DFT results

| formula | space group | case | theory | remark | substitution energy E_sub [eV] |
|---|---|---|---|---|---|
| ZrNb₂MoS₈ | No. 156 | Bi-on-Nb substitution (Bi(Nb)) (site 1 of 2), 1/6 substitution | DFT-HSE06 | doubtful: it includes the strain energy of another functional's geometry | 4.99 |
| MgSc₂GeO₆ | No. 146 | Zr-on-Sc substitution (Zr(Sc)) (site 1 of 2), 1/14 substitution | optB86b-vdW | doubtful: it includes the strain energy of another functional's geometry | 2.27 |
| Hg₂Zn₄STe₅ | No. 1 | In-on-Zn substitution (In(Zn)) (site 4 of 4), 1/12 substitution | r2SCAN+D3(BJ)-ATM | doubtful: it includes the strain energy of another functional's geometry | 0.94 |
| FeAl₆Si₂ | No. 189 | Ga-on-Si substitution (Ga(Si)), 1/6 substitution | PET-OMAD-S (machine-learned potential) | - | 0.08 |
| orthorhombic Cu₂GeSe₃ | No. 44 | Cl-on-Se substitution (Cl(Se)) (next to 3 Cu and 1 Ge), 1/15 substitution | DFT-PBEsol | doubtful: it relaxed to a cell whose proportions differ from the given one's by over 8% | 0.08 |
| ordered Sr₀.₃₇₅Ca₀.₆₂₅ | No. 65 | Hf-on-Ca substitution (Hf(Ca)) (site 2 of 3), 1/20 substitution | DFT-r2SCAN | - | 2.65 |
| ordered In₀.₅Ga₀.₂₅Al₀.₂₅N | No. 111 | Pb-on-Ga substitution (Pb(Ga)), 1/4 substitution | DFT-HSE06 | doubtful: it includes the strain energy of another functional's geometry | 3.77 |
| RuPdGa₂ | No. 225 | Fe-on-Ru substitution (Fe(Ru)), 1/8 substitution | DFT-r2SCAN | - | 0.89 |
| L12 NbIr₃ | - | Re-on-Nb substitution (Re(Nb)), 1/8 substitution | PET-OMAD-S (machine-learned potential) | - | 2.16 |
| YAG (Y3Al5O12) | Ia-3d | Zr substituting for Y, 1 in 12 | SevenNet-0 (machine-learned potential) | - | 1.14 |
| MoNiAl₁₀ | No. 148 | Fe-on-Ni substitution (Fe(Ni)), 1/4 substitution | MACE-MPA-0 (machine-learned potential) | - | -0.08 |
| r-TiAl₂ | - | Mg-on-Al substitution (Mg(Al)) (next to 8 Al and 4 Ti), 1/16 substitution | r2SCAN+SOC | doubtful: it includes the strain energy of another functional's geometry | 0.93 |
| Si₇C | No. 6 | As-on-Si substitution (As(Si)) (site 2 of 7), 1/28 substitution | SevenNet-0 (machine-learned potential) | - | 0.08 |
| MgGeP2 | I-42d | V substituting for Mg, 1 in 8 | DFT-r2SCAN | - | 1.27 |
| ordered Sn₀.₂₅Ge₀.₂₅Si₀.₅O₂ | No. 10 | Ga-on-Sn substitution (Ga(Sn)), 1/4 substitution | DFT-PBEsol | - | 0.19 |
| Cd₂Zn₄S₅Se | No. 6 | Al-on-Cd substitution (Al(Cd)) (next to 3 S and 1 Se), 1/4 substitution | r2SCAN+D3(BJ) | - | 0.78 |